Calculated properties

| formula | system | theory | remark | result |
|---|---|---|---|---|
| α-cristobalite SiO2(101) surface with 4.9 single silanol groups per nm² | band of the rock of CH3 bonded to N (mixed with the antisymmetric deformation of CH3 bonded to N; the 2nd highest in wavenumber of 4 such; one mode per cell) at the reacting site after the step O-H* + SiMe2(NMe2)2 → O-SiMe(NMe2)2* + CH4, 1.6 nm² cell | rev-vdW-DF2 | not checked against measurements; the product may have lower forms | IR intensity per cell with the field normal to the surface 0.4 km/mol |
| clean Si(001)-2×1 | band of the Si-C stretch of CH3 bonded to Si (one mode per cell) at the reacting site after the step SiH3CH3(g) → SiH2CH3* + H* (at the two atoms of one dimer (bare Si and bare Si)), 2.4 nm² cell | GGA-PBEsol | not checked against measurements; the product may have lower forms; rough, from few k-points | IR intensity per cell summed over both in-plane directions 6.7 km/mol |